SrSnAs₂ [R-3m, rhombohedral] by r2SCAN+rVV10 → net magnetization 0.00 Bohr magnetons per atom
rock-salt MnTe [Fm-3m, cubic] by r2SCAN+rVV10 → ρ_calc 6.21 g/cm3, energy relative to the most stable decomposition products 57 meV per atom, E_coh per atom 3.48 eV/atom; vs lab value: MnTe (P63/mmc): cohesive energy = 585 kJ/mol (heats of formation); MnTe (hexagonal, P63/mmc): density = 6.2 g/cm³
CuHg₂AlSe₄ [I-4, tetragonal] by the study of doping limits (r2SCAN, against HSE06's band edges) → n-type dopability limit below the conduction-band minimum (CBM) -0.13 eV, p-type doping limit above the VBM 0.25 eV
Ag₂ZnSnTe₂S₂ [Fmm2, orthorhombic] by r2SCAN+rVV10 → formation energy per atom -0.30 eV/atom
CuCo₂O₄H [P321, trigonal], ISPIN = 1 by r2SCAN+U → V/N 8.8 Å^3/atom
Nb₂GaN [Cmcm, orthorhombic] by r2SCAN → theoretical Eg 0.00 eV
Zr(CO₃)(OH)₂ [P2₁, monoclinic] by r2SCAN → ρ_calc 4.02 g/cm3, energy relative to the most stable decomposition products 57 meV per atom, E_coh per atom 5.57 eV/atom
Fe₂Pt [I4/mmm, tetragonal] by r2SCAN → V/N 13.2 Å^3/atom
FeV₃N₄ [Cm, monoclinic], neutral N vacancy (Vac_N) by r2SCAN → change in total supercell magnetisation on introducing a vacancy 0.77 μB
Ir₈Pt₃Hg₃CdGa₃Al₆ [Pmm2, orthorhombic] by r2SCAN → formation energy per atom -0.67 eV/atom
ZnBe2O3 [Fdd2] by HSE06 → net magnetization 0.00 Bohr magnetons per atom
KHf₄N₅ [R-3m, rhombohedral] by r2SCAN → formation energy per atom -1.71 eV/atom
Ta₁₁Pd₂₀Hg₈ [Imm2, orthorhombic] by r2SCAN+rVV10 → net magnetization 0.00 Bohr magnetons per atom
Ag2CuPS4 [I-42m] by an optimally tuned hybrid (PBE-based) → optimally tuned short-range exact-exchange fraction 26.2 %, spread Ω of the Wannier function used in the optimal tuning 3.71 Å²
Ta₃Au₂C₂ [P6₃/mmc, hexagonal] by r2SCAN → V/N 14.2 Å^3/atom
La2Hf2O5S2 [I4/mmm], (001) surface by r2SCAN → ionization potential 6.48 eV
Ga₃AsSe₃ [Pc, monoclinic] by r2SCAN+rVV10 → V/N 24.1 Å^3/atom
Li₃GaAl₂As₂Te₂Br₂ [P-4m2, tetragonal] by r2SCAN+rVV10 → V/N 25.3 Å^3/atom
SrHf₂O₅ [Amm2, orthorhombic] by r2SCAN → net magnetization 0.00 Bohr magnetons per atom
Ni₃CoTe₈ [P-3m1, trigonal] by r2SCAN+rVV10 → net magnetization 0.00 Bohr magnetons per atom
Ta₄Co₆Rh₅Ir [I-4m2, tetragonal] by r2SCAN → ρ_calc 13.79 g/cm3, energy relative to the most stable decomposition products 39 meV per atom, E_coh per atom 6.26 eV/atom, D(EF) 0.59 per eV per atom
Be₃BN₃ [R3m, rhombohedral], (10-11) surface by r2SCAN → surface formation energy 1.23 J/m2
BaSc₈SnSb₄Te₅ [P2/m, monoclinic] by r2SCAN → ρ_calc 5.20 g/cm3, energy relative to the most stable decomposition products 37 meV per atom, E_coh per atom 4.38 eV/atom, D(EF) 0.19 per eV per atom
PbTi₃O₇ [P2₁/m, monoclinic] by r2SCAN → shear modulus μ 73 GPa, Young's modulus 189 GPa
Co3FeNbTe4 [Cm] by r2SCAN → V/N 20.8 Å^3/atom
CuAlBPN₄ [I-4, tetragonal] by DD-r2SCANH with spin-orbit coupling → theoretical Eg 4.02 eV
Cu₂SiS₃ [Cmc2₁, orthorhombic] by r2SCAN+rVV10 → formation energy per atom -0.56 eV/atom
ZrRuSb [F-43m, cubic] by r2SCAN → formation energy per atom -0.66 eV/atom
Sc₂BO [Cmcm, orthorhombic] by r2SCAN → net magnetization 0.00 Bohr magnetons per atom
Sc₈InS₄ [I4/m, tetragonal], (100) surface by r2SCAN → vacuum work function 3.30 eV
La5Th3Ti4N14 [P4mm] by r2SCAN → V/N 15.0 Å^3/atom
Co₃AlSi₅ [C2/c, monoclinic], (100) surface, ISPIN = 1 by r2SCAN → surface formation energy 1.86 J/m2